formula; case; functional; remark; log10 θeq of the intact molecule at 250 °C, neglecting reactions
amorphous SiO2 film surface with an areal OH density of 4.1/nm²; "ZrCl4 adsorbed on a full inhibitor layer of (dimethylamino)trimethylsilane (bound by SiMe3(NMe2) + H* → SiC3H9* + C2H7N; 2.8 per nm²), A = 1.45 nm², P = 10 Pa"; transition-state theory on optB88-vdW//r2SCAN+rVV10; "not checked against measurements; one patch of a glass that a learned potential made; the slab has a lower form; with estimated vibrations"; -6.6
amorphous Si3N4 surface with 4.3 NH2 nm⁻² and 4.3 NH nm⁻²; AsH3 adsorbed, A = 1.16 nm², P = 10 Pa; transition-state theory on rev-vdW-DF2//r2SCAN+rVV10; "not checked against measurements; one patch of a glass that a learned potential made; the slab has a lower form"; -8.5